Calculated properties

compound, space group, case, functional, remark, result
"restructured, fluorinated β-Ga2O3(010) surface bearing terminal and bridging fluorine, after uptake of 4.4 HF molecules per nm²", -, "reaction HF(g) → HF(surface, split or whole), lateral cell area of 1.37 nm²", HSE06//r2SCAN+rVV10, "not checked against measurements; a rebuilt layer, which a real surface needn't reach", ΔE_r averaged over coverage from 0 to this value -0.86 eV; mean ΔE_rxn from 2.9 nm⁻² up to this coverage -0.90 eV
bare amorphous Al2O3 surface, -, "reaction Al* + NbF5(g) → [1 Nb in Al's place, with 2 F adsorbed]* + AlF3(g) at a top Al atom (originally bonded to 3 O), lateral cell area of 1.11 nm²", RPBE//r2SCAN+rVV10, not checked against measurements; one patch of a glass that a learned potential made, ΔE_conv -1.34 eV
tetragonal LuCu4Al8, No. 139, r2SCAN-optimized geometry, LAK + Boltzmann transport with a constant mean free path, the same calculation in r2SCAN missed its lab check, single-band carrier concentration at 295 K from the absolute value of the mean R_H 6.39 ×10²² cm⁻³; Hall mobility per nanometre of carrier mean free path (T = 295 K) 0.566 cm²/Vs
B20 rhodium silicide, -, r2SCAN-optimized geometry, DFT (PBEsol), -, "resistivity–mean free path product, constant-λ approximation 74.8 ×10⁻¹⁶ Ω m²"
CH2CHC(C)O* + O* → CHCHC(C)O* + OH* step on the (321) surface of Mo, -, -, rev-vdW-DF2, this method missed its lab check, activation energy E_a (reference: reactants adsorbed separately) 1.18 eV
gaseous CFBrI2, -, name: bromofluorodiiodomethane, binary-encounter-Bethe (BEB) theory on Hartree-Fock orbitals with an ωB97M-V threshold, not checked against measurements, total electron impact ionisation cross-section at 70 eV 15.8 Å²; total electron impact ionisation cross-section at 100 eV 14.9 Å²; total electron impact ionisation cross-section at 200 eV 11.3 Å²; total electron impact ionisation cross-section at 500 eV 6.46 Å²; total electron impact ionisation cross-section at 1000 eV 3.87 Å²
Si-doped monoclinic HfO2 (P21/c) with 6.25% of cation sites substituted, -, "epitaxial constraint: polar phase (001), biaxial strain 0%, orientation of lowest energy for this phase, 1 SQS, Hf30Si2O64", r2SCAN+rVV10, -, mean Bader charge on Si atoms 3.30 e; mean Bader charge on Hf atoms 2.72 e; mean Bader charge on O atoms -1.38 e
aqueous-phase scission of the silicon–oxygen bond in Si(OH)3-OSi(OH)3 (a molecular model for SiO2) by the F⁻ ion, -, "2 additional explicit H₂O, etchant at 1 mol L⁻¹, associative reaction path", LC-ωPBE-D3(BJ)/SMD//B3LYP-D4, this method missed its lab check; the change with temperature is unreliable, "log10 k (Eyring, per bond, k in s⁻¹, 80 °C, 1 M etchant) 3.3"
M-phase (P21/c) Hf0.5Zr0.5O2 (100) film with 6 layers of metal ions and vacuum on both sides, -, "Hf/Zr alternating plane by plane, after adsorption of 4 H2O per side per 27 Å² cell", HSE06 on r2SCAN+rVV10 geometries, the same calculation in r2SCAN+rVV10 missed its lab check, "surface energy (mean of both faces, relative to the crystal and free H2O at 0 K) -0.62 J m⁻²; average adsorption energy E_ads per H2O molecule, referenced to the clean slab (negative if favourable) -0.998 eV"
gallium nitride (GaN), -, "defect pair of a H interstitial and an As atom occupying a N lattice site, charge -1, Cs symmetry, local vibrational mode: the 2nd highest of 3", RPBE at r2SCAN's lattice, -, mode frequency (harmonic) 1319 1/cm
Ag_Al point defect in the uppermost plane of the Al-terminated (110) facet of γ-TiAl, -, orientation given in four-atom-cell notation, r2SCAN+rVV10 on rescaled rev-vdW-DF2 geometries, the same calculation in rev-vdW-DF2 missed its lab check on pure metals; the slab may have a lower magnetic state, substitution energy of Ag for Al relative to bulk Ag and bulk Al 0.57 eV; E_segr from a like site at 5.5 Å depth to this site (negative if exothermic) -0.52 eV
bare Cu(111), -, "reaction Ru(EtCp)2 → C14H17Ru* + H* (by C-H scission; Ru(EtCp)2 = bis(ethylcyclopentadienyl)ruthenium) at a full inhibitor layer of HCOOH (bound by HCOOH → CHO2* + ½ H2; 6.7 per nm²), 1.48 nm² cell", r2SCAN+rVV10, "not checked against measurements; an unconfirmed saddle; the inhibitors move aside, over an unknown barrier", "saddle-point energy relative to the isolated reactants 1.68 eV; transition-state energy relative to the adsorbed state 2.66 eV; increase in TS energy caused by the inhibitor, relative to the uninhibited surface, each at its best site 1.72 eV"
the first transition state in the aqueous cleavage of the B-N bond of B(OH)2-NHSiH3 (a cluster model of SiBN) by H3PO4, -, "3 further explicit waters, etchant at 1 mol/L, associative path; at this point: B-O forms", B3LYP-D4/C-PCM, -, B(central)–N(leaving) bond length 1.554 angstrom; imaginary-mode frequency ν_i (magnitude) 105 1/cm; B-O distance (forming bond) 2.202 angstrom; entering group–reaction centre–leaving group angle 91 deg
an isolated pair of neutral C and Xe atoms, -, "lowest electronic state found, classical scattering by the repulsive part of the potential, by centre-of-mass energy", scalar-relativistic r2SCAN, not checked against measurements, momentum-transport cross section for collisions at 100 eV 3.19 Å²; momentum-transport cross section for collisions at 300 eV 1.76 Å²; momentum-transport cross section for collisions at 1000 eV 0.812 Å²; momentum-transport cross section for collisions at 3000 eV 0.349 Å²
gaseous Pd(allyl)(OH)⁺, -, "doublet, cation of: (allyl)(hydroxo)palladium", ωB97X-D3(BJ), -, ZPE 2.315 eV
H–Si(110) (every top-layer Si singly H-terminated), -, "reaction Si-H* + SiH3Me → Si-SiH2Me* + H2 (SiH3Me = methylsilane), lateral cell area: 1.25 nm²", r2SCAN+rVV10, this method missed its lab check on barriers; a lower path may exist, transition-state energy relative to the adsorbed state 2.46 eV; saddle-point energy relative to the isolated reactants 2.26 eV
amorphous indium zinc oxide (In:Zn = 1:3 in atomic ratio) with interstitial oxygen, -, "site hosting a peroxo group at defect charge 0, one O having Zn and In neighbors at 1.95 and 2.21 Å respectively, its partner two Zn at 1.95 and 2.06 Å", r2SCAN meta-GGA, "a learned potential made the glass; not checked against measurements, and a related check on crystals missed; one site in one model; includes a lasting rearrangement of the glass", (0/2-) level relative to the valence band maximum 0.81 eV
amorphous gallium-zinc oxide (1:2 Ga:Zn), -, "Zn atom (bonded to 4 O; 3.85 Å from the defect) at an O vacancy holding one H (charge -1; as H on metal; the missing O was bonded to 4 Zn; nearest metals Zn at 1.6 Å, Zn at 1.8 Å, Zn at 1.9 Å, Zn at 2.1 Å and Zn at 2.9 Å)", r2SCAN meta-GGA, "not checked against measurements; a learned potential made the glass; it may ionize in a larger cell; metals trap two of the electrons, and in HSE06 such forms are almost never as stable as charge +1; without the cell's charged background, about 0.2 eV higher per unit of positive charge; with the core hole its sign may differ", initial-state Zn 1s binding energy relative to the average for zinc in the defect-free film -0.04 eV; initial-state Zn 1s core-level shift (CLS) from the same atom's binding energy in the pristine structure 0.16 eV
gas-phase reaction Ru(EtCp)(dmpd) + C6H5OH → Ru(OC6H5)(EtCp) + Hdmpd, -, "second reactant: a molecular model of a phenolic hydroxyl; surface modeled: an oxidised carbon mask, or a resist; Hdmpd: 2,4-dimethyl-1,3-pentadiene, dmpd: 2,4-dimethylpentadienyl", PW6B95-D3(BJ)//ωB97X-D3(BJ), "not checked against measurements; the new group bends back onto the metal, which a surface may not allow", enthalpy of reaction at 298 K 135.5 kJ/mol
low-density a-InGaZnO4 (ρ = 4.75 g/cm³), -, "O atom (bonded to 2 Ga and 1 Zn; 3.92 Å from the defect) at interstitial H (charge +1; as a hydroxyl; nearest metals Zn at 2.4 Å, Zn at 2.4 Å, Ga at 2.7 Å, In at 2.9 Å and Zn at 3.4 Å)", HSE06 on r2SCAN geometries, such values missed their lab check; a learned potential made the glass, electric quadrupole coupling constant C_Q of the O-17 nucleus 5.59 MHz
homonuclear pair of neutral antimony atoms in isolation, -, "lowest electronic state found, interaction energy divided by the bare nuclear Coulomb repulsion", scalar-relativistic r2SCAN, not checked against measurements, screening function of the repulsive pair potential at 0.8 Å 0.0160; screening function of the repulsive pair potential at 0.9 Å 0.0115; screening function of the repulsive pair potential at 1 Å 0.00808; screening function of the repulsive pair potential at 1.1 Å 0.00568; screening function of the repulsive pair potential at 1.2 Å 0.00401; screening function of the repulsive pair potential at 1.3 Å 0.00285
rearranged form of α-cristobalite SiO2(101) with NH2, -, "recoil ejection of O from the surface, outward normal impulse on the oxygen atom, bound to the surface via 2 silicon neighbors and recessed 2.29 Å from the highest atom, recoil energy 12.33 eV, one trajectory in a 1.63 nm² cell at 0 K", r2SCAN molecular dynamics, -, height gained by the oxygen atom after 4.52 fs 0.54 angstrom; height gained by the oxygen atom after 9.71 fs 1.07 angstrom; height gained by the oxygen atom after 15.21 fs 1.50 angstrom; height gained by the oxygen atom after 23.78 fs 2.02 angstrom; height gained by the oxygen atom after 34.28 fs 2.55 angstrom; height gained by the oxygen atom after 44.78 fs 3.01 angstrom
uncovered (0001) face of ruthenium, -, "O atom (bonded to N, and to Ru of the surface) of intact adsorbed N2O, surface coverage 0.99 nm⁻²", r2SCAN on r2SCAN+rVV10 geometries, "at best metastable, as a reacted form is lower", "ground-state Bader charge of O -0.60 e; net Bader charge of the core-ionized oxygen atom, core-hole charge included -0.45 e; Bader electron gain ΔN of the adsorbate in response to core ionization (overestimates the transferred charge) 0.80"
"BF3/NiAl(110), clean surface", -, "not dissociated, surface concentration 1.08E14 cm-2", r2SCAN+rVV10, -, length of the shortest adsorbate-to-surface B-Ni bond 2.07 angstrom; length of the shortest adsorbate-to-surface F-Al bond 1.90 angstrom; largest Δd(B-F) on adsorption 0.200 angstrom